Calculated properties

Q: What does ωB97M-V//ωB97X-D3(BJ) give for gaseous Cr(CO)3(CNMe) (name: tricarbonyl(methyl isocyanide)chromium) (remark: not checked against measurements; a ground state's spin is unsure)?
A: The adiabatic ionization energy is 5.46 eV.

Task: estimate the r2SCAN with HSE06 band edges + a hydrogenic model with r2SCAN's band mass result for interstitial Li in InAlP2 (space group P-4m2) (in the growth that favours it most, with chemical potentials relative to the elements of -0.98 eV for Li) (remark: a lower state may be missing; not checked against measurements).
Answer: defect formation energy ΔHD,q (q = 0, EF = EV) 1.52 eV

Task: estimate the rev-vdW-DF2//r2SCAN+rVV10 result for diamond(100)-(2×1), with one H on each dimer atom, after adsorbing 7.9 O per nm² (surface unit cell of 1.01 nm²) (remark: r2SCAN+rVV10 missed its lab check on level shifts).
Answer: E_vac(modified) − E_vac(unmodified), each relative to the potential deep in the slab 0.95 eV

Q: What does ωB97M-V/SMD//B3LYP-D4 with 12 explicit outer waters give for the aqueous complexation of [Mo(H2O)6]³⁺ with the dianion C2H6O7P2²⁻ yielding [Mo(C2H6O7P2)(H2O)4]⁺ plus 2 H2O (ligand, in any protonation state: 1-hydroxyethane-1,1-diphosphonate) (remark: this method missed its lab check; the method's mean absolute error on like measurements is 2.5 log units)?
A: The common logarithm of the equilibrium binding constant at 25 °C is 8.4 and the standard free energy of reaction (ΔG°_r, 25 °C) is -47.7 kJ mol⁻¹.